Calculated properties

chalcopyrite MgGeP2; r²SCAN; me* in the ab plane: 0.45 m0; conduction-band effective mass along c: 0.40 m0
NbW2 [Fmmm]; r²SCAN; real part of the dielectric constant at a wavelength of 633 nm: -3.8; imaginary part of the dielectric constant at a wavelength of 633 nm: 24
Y2Te [Pnma, #62]; r2SCAN+rVV10; Bader partial charge averaged over Y sites: 0.89 e; Bader partial charge averaged over Te sites: -1.78 e
SrCrTeO6 [P312]; r²SCAN; chromium 3d occupation number per atom: 3.9; centroid of the occupied Cr 3d PDOS (E_VBM = 0): -2.80 eV; tellurium 5s occupation number per atom: 0.7; centroid of the occupied Te 5s PDOS (E_VBM = 0): -9.69 eV; tellurium 5p occupation number per atom: 1.2; centroid of the occupied Te 5p PDOS (E_VBM = 0): -5.89 eV
ordered TiTa1.5Nb0.5 [P2_1/m, #11]; r²SCAN; closest Ti–Nb contact distance: 2.80 angstrom; closest Ti–Ta contact distance: 2.81 angstrom; shortest Ta–Ta distance: 2.82 angstrom
LaNiRhP2 [P4/nmm]; r²SCAN; interband contribution to ε2 at 0.5 eV: 44; interband contribution to ε2 at 0.75 eV: 40; interband contribution to ε2 at 1 eV: 37; interband contribution to ε2 at 1.25 eV: 22; interband contribution to ε2 at 1.5 eV: 18; interband contribution to ε2 at 2 eV: 21
Li2Tl3NpSe6 [C2/m]; r2SCAN+rVV10; computed band gap: 0.00 eV
K2VSeS2 [P-1, #2]; r2SCAN+rVV10; closest V–S contact distance: 2.15 angstrom; closest V–Se contact distance: 2.28 angstrom; closest K–S contact distance: 3.15 angstrom
SmRuSi [P4/nmm, #129]; r²SCAN (remark: metallic, and in good metals electrons carry most of the heat); K/μ: 1.82; longitudinal wave speed cL: 4.65 km/s; vt: 2.62 km/s; Debye sound velocity vD: 2.91 km/s; Debye characteristic temperature: 320 K; theoretical minimum κL: 0.75 W/(m K)
Ca3Al2As4 [Pnnm, #58]; HSE; computed band gap: 1.46 eV
Mn2Hf3S8 [C2/m, #12]; r²SCAN; band gap pressure coefficient: -49.4 meV/GPa; computed volume deformation potential of the band gap aV: 2.79 eV; computed dE_g^dir/d ln V: 2.63 eV; relative change in magnetic moment per unit volumetric strain, (dM/M)/(dV/V): 0.13; bulk modulus of elasticity: 56.4 GPa
Ba2Ca3Si7 [P-62m, #189]; r²SCAN; shortest Si–Si distance: 2.37 angstrom; closest Ca–Si contact distance: 3.07 angstrom; closest Ba–Si contact distance: 3.45 angstrom
Y5Ir4Sn [P4/mmm, #123]; r²SCAN; CIELAB lightness L*: 76; CIELAB a* (+ red, − green): 4; b* value: 11; C* (CIELAB color): 11
MgRh4ZnAl2 [P4/mmm, #123]; r²SCAN; Rh 4d partial density of states at the Fermi level per eV per Rh atom: 0.36; Zn 3d partial density of states at the Fermi level per eV per Zn atom: 0.016; Al 3p partial density of states at the Fermi level per eV per Al atom: 0.16
CaRhPd2In4 [R-3m]; r²SCAN; real part of the dielectric constant at a wavelength of 633 nm: -6.4; imaginary part of the dielectric constant at a wavelength of 633 nm: 13
Sr4SbAsI2 [P2/m, #10]; HSE; computed minimum direct energy gap: 1.71 eV; bandgap calculated with spin–orbit coupling (SOC): 1.61 eV; computed minimum vertical band gap in the presence of SOC: 1.61 eV
Nb2Ni9Ag [P4/mmm, #123]; r²SCAN; formation energy: -0.11 eV atom⁻¹
LaPd4Ge [Cmmm]; r²SCAN; stiffness matrix element C44: 17.5 GPa; stiffness matrix element C55: 56.1 GPa; stiffness matrix element C66: 32.4 GPa
LiLa2MnSe5 [Cmc2_1, #36]; r²SCAN; centroid of the occupied Se 4p PDOS (E_VBM = 0): -2.34 eV
Y4GeAsSe2 [P2/m, #10]; r²SCAN; compression modulus: 77 GPa
Sr4IrGa [C2/c]; r²SCAN; formation energy: -0.25 eV atom⁻¹
C8H8Br2N2O3 [Cc, #9]; r2SCAN+rVV10; compression modulus: 15 GPa
Zr3C2Sb [P63/mmc]; r²SCAN (remark: metallic, and in good metals electrons carry most of the heat); K/μ: 1.87; longitudinal wave speed cL: 6.24 km/s; vt: 3.49 km/s; Debye sound velocity vD: 3.88 km/s; Debye characteristic temperature: 455 K; theoretical minimum κL: 1.1 W/(m K)
SrCaNiZn [R3m, #160]; r2SCAN+rVV10; stiffness matrix element C11: 62.4 GPa; stiffness matrix element C12: 32.2 GPa; stiffness matrix element C13: 14.1 GPa; stiffness matrix element C33: 36.6 GPa; stiffness matrix element C44: 7.9 GPa; stiffness matrix element C14: 2.8 GPa
LaBiRu2O7 [Imma, #74]; r²SCAN; density of states at the Fermi level: 0.20 per eV per atom
Ni2Ge3S3 [R-3]; r²SCAN; magnetization: 0.13 T; degree of spin polarisation at the Fermi energy: -46 %
Sr2Mg15Zn2 [R-3m, #166]; r²SCAN; interband contribution to ε2 at 3 eV: 4.6; interband contribution to ε2 at 5 eV: 1.0
BiCl3 [P-31m, #162]; r2SCAN+rVV10; computed minimum vertical band gap in the presence of SOC: 2.50 eV
pyrochlore La2Ce2O7; r²SCAN; E above hull: 15 meV per atom; atomisation energy per atom: 6.93 eV atom⁻¹; ρ: 6.36 g/cm^3
Rb3Cd2Cl4F3 [Imm2, #44]; r2SCAN+rVV10; closest Cd–F contact distance: 2.22 angstrom; closest Cd–Cl contact distance: 2.56 angstrom; closest Rb–F contact distance: 2.87 angstrom; closest Rb–Cl contact distance: 3.21 angstrom
La3Pt4Ga2 [C2/m, #12]; r²SCAN; V/N: 22.3 Å^3/atom
MnPd5Ge [P4/mmm]; r²SCAN; germanium 4p occupation number per atom: 2.7; DOS-weighted average of E − EF over occupied Ge 4p states: -4.04 eV